First-principles data

formula	symmetry	case	functional	remark	principal ¹¹⁵In hyperfine value (smallest in size) [MHz]	principal ¹¹⁵In hyperfine value (middle in size) [MHz]	principal ¹¹⁵In hyperfine value (largest in size) [MHz]
InGaZnO₄	P2/m, No. 10	Si_Ga-V_In pair, Ga and Zn ordered in rows, charge -1, spin 1/2, on the In site with 6 O at a mean 2.19 Å, about C1 symmetry, nucleus: In with 6 O at 2.14 to 2.24 Å, 5.06 Å from the atom with the most spin	HSE06	the isotropic part lacks core polarization	-4.61	-5.31	-5.46